Computed values

the hafnium zirconium nitride Hf2ZrN (Pnna) was studied in r2SCAN meta-GGA, where its CIELAB lightness L* equals 76, its CIELAB a* equals 1, its CIELAB b* equals 1 and its chroma C* equals 2.
Within r2SCAN meta-GGA, MgPt3Cu2 intermetallic (Cmmm) is found to have a CIELAB lightness L* of 80, a CIELAB a* of 3, a CIELAB b* of 2 and a chroma C* of 3.
Pd2Au2In (C2/m) was studied in r2SCAN meta-GGA, where its CIELAB lightness L* equals 79, its CIELAB a* equals 0.00, its CIELAB b* equals 7 and its chroma C* equals 7.
Within r2SCAN meta-GGA, Tb4ZrAl15 intermetallic (R-3m) is found to have a CIELAB lightness L* of 80, a CIELAB a* of -1, a CIELAB b* of -1 and a chroma C* of 1.